Task: estimate the DFT-r2SCAN result for AlB2-type yttrium diboride.
Answer: DOS within ~0.2 eV of E_F 0.287 states/eV per atom, mean Fermi velocity ⟨v_F⟩ 6.444 10⁵ m/s, polycrystalline shear modulus in the Voigt-Reuss-Hill approximation 157.4 GPa, Young's modulus E in the Hill approximation 359.6 GPa, elastic constant C11 368.0 GPa and elastic constant C12 51.91 GPa

Task: estimate the vdW-DF-C09 result for cubic perovskite sodium tantalate (+4.5% shear deformation between [110] and [001]).
Answer: elastic strain energy 6.399 meV per atom and tangential stress 3.701 GPa

Q: What does DFT-r2SCAN give for AsGe2BiSe5 [No. 156]?
A: The calculated band gap is 0.00 eV.

Q: What does PW91 give for ordered Zr0.5Ti0.5N [No. 123] ((001) plane strained biaxially by -1.2%)?
A: The calculated band gap is 0.00 eV.

Q: What does MACE-MPA-0 (machine-learned potential) give for GaBNSb [No. 156]?
A: The formation energy from the elements is 0.06 eV atom⁻¹.

Q: What does DFT-PBEsol give for Ta2TiVSi4 [No. 10]?
A: The density is 7.497 g/cm³, the average nearest-neighbor distance ⟨d_NN⟩ is 2.483 Å, the lattice parameter a is 6.119 Å, the lattice parameter b is 3.558 Å, the c is 6.185 Å and the conventional-cell β is 109.5 degrees.

Q: What does DFT-PBEsol give for ordered Mg0.5Zn0.5O [No. 156]?
A: The electron band mass is 0.25 m0.

Q: What does PBE+D3(BJ) give for ordered GaSe0.875S0.125 [No. 156] ((0001) plane strained biaxially by -3.6%)?
A: The atomic volume is 22.8 A^3/atom.